{"compound": "intermediate in the aqueous cleavage of the Si-N bond of Si(OH)3-NHSi(OH)3 (a cluster model of silicon nitride) by HF with HCl", "system": "3 further explicit waters, etchant at 1 mol/L, its parts already together, associative path; at this point: adduct", "method": "ωB97M-V/SMD//B3LYP-D4", "Si(central)–N(leaving) Wiberg index": 0.42, "IAO charge on the central Si atom [e]": 1.91, "IAO-derived partial atomic charge on the N being displaced [e]": -0.97, "Wiberg bond index of the newly formed Si–F bond": 0.52}
{"compound": "amorphous oxide of In and Ga in the atomic ratio 2:1", "system": "O atom (bonded to 2 In and 1 Ga; 2.89 Å from the defect) at an O vacancy holding one H (charge +1; as H on metal; the missing O was bonded to 1 In and 2 Ga; nearest metals Ga at 1.8 Å, Ga at 2.0 Å, In at 2.6 Å, In at 3.3 Å and In at 3.3 Å)", "method": "LAK on r2SCAN geometries", "remark": "such values missed their lab check; a learned potential made the glass", "C_Q (e²qQ/h) of ¹⁷O [MHz]": 3.18}